r²SCAN molecular dynamics run on Si0.5Ge0.5(100)-(2×1) with one H on each dimer atom, then H replaced by F at 6.5 per nm², recoil ejection of F from the surface, outward normal impulse on an outermost fluorine atom bound to 1 surface silicon atom, 1.22 nm² simulation cell at 0 K (remark: not checked against measurements; it's so stretched that it may come apart) finished: estimated kinetic energy of outward center-of-mass motion of escaped F3Si for a recoil of 9.143 eV = 0.83 eV